{"formula": "Be1 S2 Zn1", "sg": "P3m1", "case": "under uniaxial strain of +1% in the [0001] direction", "xc": "DFT-PBEsol", "elastic constant C13 [GPa]": 42.73, "elastic constant C33 [GPa]": 188.1, "elastic constant C44 [GPa]": 37.94, "ΔE vs. the undeformed cell [meV atom⁻¹]": 0.789, "σ_uniaxial (tensile > 0) [GPa]": 1.713, "isotropic Poisson ratio (VRH)": 0.273}
{"formula": "ordered GeS₀.₅Te₀.₅", "sg": "R3m", "case": "-0.5% biaxial strain parallel to (0001)", "xc": "rev-vdW-DF2", "elastic constant C13 [GPa]": 24.30, "elastic constant C33 [GPa]": 39.87, "elastic constant C44 [GPa]": 34.06, "isotropic Poisson ratio (VRH)": 0.230}
{"formula": "As1 Ga1 P1 Sc1", "sg": "R3m", "xc": "DFT-PBEsol", "elastic constant C13 [GPa]": 48.19, "elastic constant C33 [GPa]": 122.2, "elastic constant C44 [GPa]": 0.50, "isotropic Poisson ratio (VRH)": 0.437}
{"formula": "C1 N1 Nb1 Ti1", "sg": "P3m1", "xc": "DFT (r2SCAN)", "elastic constant C13 [GPa]": 166.8, "elastic constant C33 [GPa]": 612.5, "elastic constant C44 [GPa]": 133.4, "Drude plasma energy ħω_p averaged over directions [eV]": 4.021, "basal-plane Drude plasma energy ħω_p [eV]": 4.050, "Drude plasma energy ħω_p along the c axis [eV]": 3.962}
{"formula": "Ag1 Co2 W1", "sg": "P4/mmm", "xc": "DFT-PBEsol", "elastic constant C13 [GPa]": 244.4, "elastic constant C33 [GPa]": 283.6, "elastic constant C44 [GPa]": 103.8, "isotropic Poisson ratio (VRH)": 0.387, "aggregate compressional wave velocity VP [km s⁻¹]": 5.012, "polycrystalline transverse sound velocity [km s⁻¹]": 2.152}